crystal & space group & system & method & remark & result \\
\hline
(101)-oriented α-cristobalite SiO2 with a single-silanol surface concentration of 4.9 × 10¹⁴ cm⁻² & - & O atom (in Cl2HO3Si; bonded to O and Si) of the adsorbed product of the step O-SiHCl2* + O3 → O-SiCl2(OOOH)* (earlier: SiHCl3 binds at O-H and loses Cl as HCl), coverage = 0.61/nm2 & r²SCAN+rVV10 & the product may have lower forms & bond length O-O 1.48 Å; bond length O-Si 1.65 Å; height above the adsorbate-free surface's top heavy atom 2.1 Å \\
monoclinic zirconium oxide & P2_1/c & O interstitial complexed with an O interstitial, C1-symmetric defect with net charge -2 & RPBE at r²SCAN's lattice & - & bond length O-O (at the defect) 1.449 Å \\
α-Al2O3 & R-3c & Ga on Al's site next to interstitial O, charge +1, C1 symmetry & r2SCAN & - & bond length O-O (at the defect) 1.351 Å; net spin moment 1 μB \\
bixbyite In2O3 & Ia-3 & Si on In's site next to interstitial O, charge +2, C1 symmetry & r2SCAN & - & bond length O-O (at the defect) 1.366 Å; mean distance from Si to 3 O neighbours (for the defect's Si) 1.762 Å; net spin moment 1 μB \\